Calculated properties

AsCsGaH (space group P3m1, #156)
functional: r2SCAN+rVV10 shifted to the HSE06 gap
RI (long-wavelength limit): 2.64
high-frequency relative permittivity: 6.99
refractive index n (λ = 589 nm): 3.12
Δn (long-wavelength limit): 0.431
birefringence at 589 nm: 0.829
absorption threshold for vertical transitions at α = 1 μm⁻¹: 1.75 eV

Cr7O24P6 (space group P-1, #2)
functional: r2SCAN+U shifted to the HSE06 gap
refractive index at 589 nm in a direction 41° from the a axis: 1.85
589 nm refractive index for polarization 47° off the c-axis: 1.88
n(589 nm) at 33° from the b axis: 1.90

B6RhY2 (space group Pbam, #55)
functional: r²SCAN
absorptive part ε2 of the interband dielectric function averaged from 800 to 2500 nm: 20

SrBi2S4 (space group R-3m)
functional: r2SCAN+rVV10 shifted to the HSE06 gap
n⊥c (λ = 589 nm): 3.47
real part of the refractive index for E ∥ c at 589 nm: 3.14

Ca3Ga3Zn (space group C2/m, #12)
functional: r²SCAN
N_3d(EF) of Ca in states/(eV·Ca atom): 0.40
N_3d(EF) of Zn in states/(eV·Zn atom): 0.013
N_4s(EF) of Ga in states/(eV·Ga atom): 0.026
N_4p(EF) of Ga in states/(eV·Ga atom): 0.67

LiPa5S8 (space group C2, #5)
functional: r²SCAN
average Bader volume per Li atom: 4.0 Å3
average Bader volume per Pa atom: 19.8 Å3
average Bader volume per S atom: 22.6 Å3

Fe3Si4 (space group C2/m)
functional: r²SCAN
elastic stiffness C46: 16.3 GPa

C30H26I2N6Pd (space group P-1, #2)
functional: r2SCAN+rVV10
average Bader volume per N atom: 10.8 Å3
average Bader volume per H atom: 6.6 Å3
average Bader volume per Pd atom: 19.8 Å3
average Bader volume per C atom: 10.8 Å3
average Bader volume per I atom: 49.2 Å3

ScRh2PtB (space group P4/mmm)
functional: r²SCAN
EFG tensor eigenvalue Vzz for Sc: -0.03 ×10²¹ V/m²
EFG tensor eigenvalue Vzz for Rh: 3.51 ×10²¹ V/m²
quadrupole asymmetry parameter for rhodium: 0.21
EFG tensor eigenvalue Vzz for B: 0.02 ×10²¹ V/m²

Co7Sc4Si6 (space group Im-3m, #229)
functional: r²SCAN
DOS at EF: 0.47 per eV per atom

Hf4ScTi (space group C2, #5)
functional: r²SCAN
heat of formation: 0.0 eV per atom

LaAl3Ge (space group I4mm)
functional: r²SCAN
bulk modulus B0: 75 GPa

Ir3La2MgSi4 (space group P-4m2, #115)
functional: r²SCAN
shear modulus: 55.5 GPa
E: 147 GPa
lateral contraction ratio ν: 0.33
density: 8.95 g/cm3
modulus of hydrostatic compression: 142 GPa
universal anisotropic index: 0.39

Y6C2Se3S (space group C2/m)
functional: r²SCAN
450 nm reflectance: 25 %
550 nm reflectance: 26 %
633 nm reflectance: 25 %
650 nm reflectance: 24 %

AgNb3O8 (space group Cm, #8)
functional: r²SCAN
ΔE_hull: 72 meV per atom
cohesive energy per atom: 6.23 eV per atom
density: 4.90 g/cm3

V2Ir3Al (space group P4/mmm)
functional: r²SCAN
elastic stiffness C11: 504 GPa
elastic stiffness C12: 92.1 GPa
elastic stiffness C13: 195 GPa
elastic stiffness C33: 389 GPa
elastic stiffness C44: 159 GPa
elastic stiffness C66: 106 GPa